r²SCAN+U+rVV10 run on CsDyMnBr6 [P312] finished: conduction-band effective mass parallel to the ab plane = 1.8 m0, electron effective mass me* along the c direction = 6.3 m0
r²SCAN+U run on Li7UO6 [R3] finished: distance to the convex hull = 19 meV atom⁻¹, crystallographic density Dx = 4.47 g/cm^3
r²SCAN run on Ni3Pt [C2/m] finished: bulk elastic modulus = 210 GPa
r²SCAN run on CaCuZn [Imm2] finished: mean Bader charge on calcium atoms = 1.35 e, mean Bader charge on copper atoms = -0.78 e, mean Bader charge on zinc atoms = -0.57 e
r²SCAN+rVV10 run on Sr3Pd4Sb4 [Immm] finished: enthalpy of formation = -0.92 eV atom⁻¹
r²SCAN run on La3Pd2Pt7 [R-3m] finished: ε″ (interband, 0.5 eV) = 75, ε″ (interband, 0.75 eV) = 41, ε″ (interband, 1 eV) = 32, ε″ (interband, 1.25 eV) = 28, ε″ (interband, 1.5 eV) = 34, ε″ (interband, 2 eV) = 24
r²SCAN run on Sc4TiPd5 [P4/mmm] finished: volume-specific absorption cross-section σ_abs/V of a small sphere in H₂O (400–700 nm) = 30 μm²/μm³, volume-specific absorption cross-section σ_abs/V of a small sphere in H₂O (700–1350 nm) = 5.8 μm²/μm³
r²SCAN+rVV10 run on FrZr2S4 [P2/m] finished: atomic volume = 28.4 Å3/atom
r²SCAN run on MgSbAsO6 [P-31c] finished: conduction-band effective mass parallel to the ab plane = 0.33 m0, electron effective mass me* along the c direction = 0.44 m0
r²SCAN run on LaMg2In [F-43m] finished: volume-specific absorption cross-section σ_abs/V of a small sphere in H₂O (400–700 nm) = 12 μm²/μm³, volume-specific absorption cross-section σ_abs/V of a small sphere in H₂O (700–1350 nm) = 6.3 μm²/μm³
r²SCAN run on Pt2ZnGa [P4/mmm] finished: ρλ along the worst axis = 16.4 ×10⁻¹⁶ Ω m²
r²SCAN run on Mg8Au2In3 [Cmmm] (remark: metallic, and in good metals electrons carry most of the heat) finished: B/G ratio = 2.25, longitudinal sound velocity = 3.88 km s⁻¹, shear sound velocity = 2.05 km s⁻¹, average sound velocity = 2.29 km s⁻¹, θD = 240 K, minimum phonon thermal conductivity = 0.55 W m-1 K-1
r²SCAN run on K2SnCl4·H2O [Pnma] finished: EFG Vzz (O) = -15.1 ×10²¹ V/m², ηQ(O) = 0.79, abs(CQ) for O = 9.32 MHz, highest-frequency O NQR line = 2.55 MHz
r²SCAN run on ScHf3Zr3N8 [R-3m] finished: volume-specific absorption cross-section σ_abs/V of a small sphere in H₂O (400–700 nm) = 14 μm²/μm³, volume-specific absorption cross-section σ_abs/V of a small sphere in H₂O (700–1350 nm) = 27 μm²/μm³
r²SCAN run on La3Fe2B2N3 [I4/mmm] finished: Fe magnetic moment = 2.09 μ_B, B magnetic moment = -0.06 μ_B
r²SCAN shifted to the HSE06 gap run on Ba2SrMoO6 [I4/m] finished: n(0) = 2.12, high-frequency dielectric constant = 4.48, refractive index at 589 nm = 2.19, long-wavelength birefringence = 0.010, birefringence (λ = 589 nm) = 0.008, Abbe number Vd = 19
r²SCAN run on CaFe2Si3 [Cmcm] finished: partial DOS of Ca 3d states at EF per eV and Ca atom = 0.13, partial DOS of Fe 3d states at EF per eV and Fe atom = 0.42, partial DOS of Si 3p states at EF per eV and Si atom = 0.095
r²SCAN run on Na4Pa3TaN8 [R-3m] finished: conduction-band effective mass parallel to the ab plane = 3.9 m0, electron effective mass me* along the c direction = 5.9 m0
r²SCAN run on Sc3Ag4Ga2 [C2/m] finished: Sc 3d orbital occupancy per atom = 1.8, centroid of the occupied Sc 3d PDOS (EF = 0) = -1.86 eV, Ag 4d orbital occupancy per atom = 9.7, centroid of the occupied Ag 4d PDOS (EF = 0) = -5.31 eV, Ga 4s orbital occupancy per atom = 1.4, centroid of the occupied Ga 4s PDOS (EF = 0) = -6.65 eV
r²SCAN run on Ho2Ti3Si4 [P41212] finished: partial DOS of Ho 5d states at EF per eV and Ho atom = 0.60, partial DOS of Ti 3d states at EF per eV and Ti atom = 1.18, partial DOS of Si 3p states at EF per eV and Si atom = 0.11
r²SCAN+U run on Cd2NiPaO6 [C2/m] finished: abs(m_spin) on Ni (SOC) = 1.02 μ_B, net spin moment μS from a spin-orbit calculation = 1.01 μB per formula unit
r²SCAN run on SrLa3Ir8 [R3m] finished: N(EF) including spin-orbit coupling = 0.68 per eV per atom
r²SCAN run on BaPt4Ga2 [P42/mnm] finished: N(EF) including spin-orbit coupling = 0.48 per eV per atom
r²SCAN run on Zr3NiIr2Zn2In [Amm2] finished: EFG Vzz (Ni) = -2.64 ×10²¹ V/m², ηQ(Ni) = 0.85, abs(CQ) for Ni = 10.3 MHz, highest-frequency Ni NQR line = 5.76 MHz, EFG Vzz (Zn) = -1.57 ×10²¹ V/m², ηQ(Zn) = 0.77
r²SCAN run on La2Au2SnGe [P3m1] finished: mean atoms-in-molecules (AIM) basin volume for La = 22.6 Å3, mean atoms-in-molecules (AIM) basin volume for Au = 27.6 Å3, mean atoms-in-molecules (AIM) basin volume for Sn = 27.0 Å3, mean atoms-in-molecules (AIM) basin volume for Ge = 24.2 Å3
r²SCAN+rVV10 run on C14H12B2O4 [P21/c] finished: elastic constant C44 = 9.2 GPa, elastic constant C55 = 5.5 GPa, elastic constant C66 = 6.0 GPa, elastic constant C15 = -0.1 GPa, elastic constant C25 = 0.6 GPa, elastic constant C35 = -23.2 GPa
r²SCAN run on HfTiCSe [P-3m1] finished: minimum Ti–C interatomic distance = 2.21 Å, minimum Hf–C interatomic distance = 2.28 Å, minimum Ti–Se interatomic distance = 2.66 Å
r²SCAN run on CaAgZn10 [Pmmm] finished: EFG Vzz (Ca) = 0.88 ×10²¹ V/m², ηQ(Ca) = 0.33, abs(CQ) for Ca = 0.868 MHz, highest-frequency Ca NQR line = 0.184 MHz, EFG Vzz (Ag) = 3.29 ×10²¹ V/m², ηQ(Ag) = 0.09
r²SCAN+SOC run on Ba2CaTe3 [P-3m1] finished: valence-band spin splitting Δv = 0.00 meV, VB spin-splitting coefficient α = 0.00 eV Å, spin-orbit-induced spin splitting in the conduction band = 0.00 meV, conduction-band spin-splitting coefficient α = 0.00 eV Å
r²SCAN+rVV10 run on Sr6SeS5 [C2/m] finished: hole effective mass along the b axis = 0.91 m0, hole effective mass at 13° from the normal to the bc plane = 0.93 m0, effective mass of holes at 13° to the c-axis = 0.94 m0
r²SCAN+rVV10 run on NaPtI4 [C2/m] finished: atomic volume = 33.4 Å3/atom
r²SCAN run on ScMgAu6 [C2/m] finished: real part of the dielectric function at 633 nm = -7.8, imaginary relative permittivity (2nk) at 633 nm = 20